| Compound | Case | Functional | Remark | Result |
|---|---|---|---|---|
| alpha-quartz silicon dioxide | N(O)-Mg(Si) pair, q = +1, S = 1, approximate C1 symmetry | HSE | - | total spin population on the Mg atoms 0.00 electrons; total spin population on the N atoms 1.37 electrons; total spin population on the O atoms 0.56 electrons; total spin population on the Si atoms 0.06 electrons |
| slab model of the orthorhombic Pca21 HfO2 (001) surface (free-standing, 6 cation layers) | polar c direction, ε∥ = +3% (biaxial), each 28 Å² cell carrying 1 extra OH⁻ on its positive surface and 1 extra H⁺ on its negative surface | r2SCAN+rVV10 | not checked against measurements | mean nearest-neighbor cation–anion distance in cation layer 1 from the polarization's positive face 2.088 Å; mean nearest-neighbor cation–anion distance in cation layer 2 from the polarization's positive face 2.161 Å; mean nearest-neighbor cation–anion distance in cation layer 3 from the polarization's positive face 2.155 Å; mean nearest-neighbor cation–anion distance in cation layer 4 from the polarization's positive face 2.154 Å; mean nearest-neighbor cation–anion distance in cation layer 5 from the polarization's positive face 2.137 Å; mean nearest-neighbor cation–anion distance in cation layer 6 from the polarization's positive face 2.112 Å |
| amorphous In-Ga-Zn oxide (In:Ga:Zn = 1:2:1) | O atom (neighbours Ga at 1.84 Å (which has 4 O), Ga at 1.92 Å (4 O), Zn at 2.03 Å (4 O); 2.14 Å from the defect) at an O vacancy (charge 0; the missing O was bonded to 1 In, 2 Ga and 1 Zn; nearest metals Ga at 1.6 Å, In at 1.7 Å, Ga at 2.1 Å, Zn at 2.5 Å and Zn at 3.6 Å) | LAK ΔSCF on r2SCAN geometries | not checked against measurements; a learned potential made the glass | O 1s chemical shift in binding energy, referenced to the average of all O sites in the defect-free film -0.25 eV |
| InGaZnO4 with an amorphous structure | O atom (bonded to 3 In and 1 Zn; 3.67 Å from the defect) at an O vacancy (charge +2; the missing O was bonded to 3 In and 1 Zn; nearest metals In at 2.2 Å, Zn at 2.3 Å, In at 2.4 Å, In at 2.6 Å and Ga at 3.1 Å) | LAK on r2SCAN geometries | such values missed their lab check; a learned potential made the glass | C_Q (e²qQ/h) of ¹⁷O 2.67 MHz |